First-principles data

1. NiSi2O6 (space group P4_2/mnm): r2SCAN mass per unit volume 4.82 g/cm3, decomposition energy (negative if stable) 134 meV per atom, E_coh per atom 5.63 eV atom⁻¹
2. Ga5Si (space group P4/mmm): r2SCAN mass per unit volume 5.42 g/cm3, decomposition energy (negative if stable) 150 meV per atom, E_coh per atom 2.99 eV atom⁻¹, DOS at EF 0.39 per eV per atom